Computed values

According to r²SCAN with half a core hole, a random O atom in amorphous In-Ga oxide (In:Ga = 1:2) (defect-free) (remark: such values missed their lab check; a learned potential made the glass) has a 1σ scatter in the centre of gravity of the oxygen K-edge absorption among 64 sites of 0.37 eV, an O K-edge XAS centroid (528–548 eV, 1 eV broadening, calibrated to the measured ZnO peak, averaged over the 12 O sites bonded to 3 Ga) of 539.40 eV, a centroid of the O K-edge X-ray absorption spectrum from 528 to 548 eV, broadened by 1 eV, aligned to the experimental peak of ZnO and averaged over the 16 O sites coordinated by 2 In and 1 Ga of 538.75 eV, a centroid of the O K-edge X-ray absorption spectrum from 528 to 548 eV, broadened by 1 eV, aligned to the experimental peak of ZnO and averaged over the 8 O sites coordinated by 2 In and 2 Ga of 538.86 eV, a centroid of the O K-edge X-ray absorption spectrum from 528 to 548 eV, broadened by 1 eV, aligned to the experimental peak of ZnO and averaged over the 4 O sites coordinated by 3 In and 1 Ga of 538.81 eV and a centroid of the O K-edge X-ray absorption spectrum from 528 to 548 eV, broadened by 1 eV, aligned to the experimental peak of ZnO and averaged over the 21 O sites coordinated by 1 In and 2 Ga of 539.17 eV. According to LAK with a full core hole on r²SCAN geometries, the O atom (of those within 4 Å) whose 1s level changes most at an O vacancy (charge +2) in a-Ga-Zn-O (cation ratio Ga:Zn = 1:1) (remark: such values missed their lab check; a learned potential made the glass; most sites include a lasting rearrangement of the glass) has a 1σ scatter in the centre of gravity of the oxygen K-edge absorption among 36 sites of 0.17 eV, a centroid of the O K-edge X-ray absorption spectrum from 528 to 548 eV, broadened by 1 eV, aligned to the experimental peak of ZnO and averaged over the 12 O sites coordinated by 2 Ga and 1 Zn of 538.63 eV, a centroid of the O K-edge X-ray absorption spectrum from 528 to 548 eV, broadened by 1 eV, aligned to the experimental peak of ZnO and averaged over the 3 O sites coordinated by 2 Ga and 2 Zn of 538.48 eV, an O K-edge XAS centroid (528–548 eV, 1 eV broadening, calibrated to the measured ZnO peak, averaged over the 5 O sites bonded to 3 Ga) of 538.49 eV, a centroid of the O K-edge X-ray absorption spectrum from 528 to 548 eV, broadened by 1 eV, aligned to the experimental peak of ZnO and averaged over the 5 O sites coordinated by 3 Ga and 1 Zn of 538.68 eV and a centroid of the O K-edge X-ray absorption spectrum from 528 to 548 eV, broadened by 1 eV, aligned to the experimental peak of ZnO and averaged over the 7 O sites coordinated by 1 Ga and 2 Zn of 538.59 eV.